First-principles data

LDA predicts that the neutral Cr self-interstitial in Rb$_3$Cr$_2$Cl$_9$ in P6$_3$/mmc (28-atom cell) has a total magnetic moment per cell of 18 μB and a largest local spin magnetic moment μ$_{spin}$ of 4.139 μB.
PW91 predicts that a Sn-for-Ga substitution in ordered LiGa$_{0.5}$Al$_{0.5}$O$_2$ in C222$_1$ (1 in 4) has a total magnetic moment per cell of 0.926 μB and a largest local spin magnetic moment μ$_{spin}$ of 0.259 μB.